First-principles data

At the harmonic transition-state theory on optB88-vdW//rev-vdW-DF2 level, the ligand-dissociation step Rh(cyclo[C(CH2)CHCHCHCH])* ⟶ Rh* + cyclo[C(CH2)CHCHCHCH]* at the Rh(111) surface (remark: the same calculation in rev-vdW-DF2 missed its lab check on barriers; the saddle has no imaginary mode on a rigid slab) shows a log10 of the forward rate constant in s⁻¹ at 200 °C of 8.9, a log10 of the forward rate constant in s⁻¹ at 300 °C of 9.6, a log10 of the forward rate constant in s⁻¹ at 400 °C of 10.1 and a log₁₀(k_−1/s⁻¹), reverse step, per site with θ = 1 for each reacting adsorbate, T = 300 °C of 9.2.
According to harmonic transition-state theory on r2SCAN+rVV10//rev-vdW-DF2, the reaction CH3C(CH3)CHC(CH3)CH3* → Hdmpd* + H* on Ru(10-11) (Hdmpd: 2,4-dimethyl-1,3-pentadiene) (remark: the same calculation in rev-vdW-DF2 missed its lab check on barriers) has a log10 of the forward rate constant in s⁻¹ at 200 °C of 11.6, a log10 of the forward rate constant in s⁻¹ at 300 °C of 12.0, a log10 of the forward rate constant in s⁻¹ at 400 °C of 12.2 and a log₁₀(k_−1/s⁻¹), reverse step, per site with θ = 1 for each reacting adsorbate, T = 300 °C of 4.2.